Within r2SCAN+rVV10, chloroform (Pnma) is found to have an electron density of states mass of 2.8 m_e, an effective density of conduction states at 300 K of 1.2e+20 per cm³, a distance to the next conduction band of 0.03 eV, a hole mass of 4.3 m_e, a hole density of states mass of 7.1 m_e and an effective density of valence states at 300 K of 4.7e+20 per cm³.
Within r2SCAN+U+rVV10, KAgMoBr6 (C2/c) is found to have a mean Bader basin volume (K) of 21.9 Å³, a mean Bader basin volume (Ag) of 18.0 Å³, a mean Bader basin volume (Mo) of 15.2 Å³ and a mean Bader basin volume (Br) of 38.1 Å³.